DFT results

| crystal | space group | functional | result |
|---|---|---|---|
| Rb$_2$Zr$_5$Se$_6$S$_2$ | No. 164 | r²SCAN, from the optical spectrum | ħω_p (Drude) 3.19 eV |
| TaOF$_3$ | No. 63 | r²SCAN, of the electrons alone | optical anisotropy Δn 0.260; refractive index n 1.763 |
| In$_2$Sn$_{17}$ | No. 1 | r²SCAN+rVV10 | cell volume per atom 36.1 Å^3/atom |
| TlBi$_3$O$_4$Br$_2$ | No. 38 | HSE | computed bandgap energy 2.34 eV |